DFT results

formula & space group & theory & volume [A^3/atom] \\
\hline
Co2ZrIn & Fm-3m & PBE & 15 \\
CoPt2O3 & C2 & r2SCAN+U & 11 \\
NdCu3FeTi3O12 & R-3 & r2SCAN+U & 10 \\
GeAs2Te4 & R-3m & r2SCAN+rVV10 & 27 \\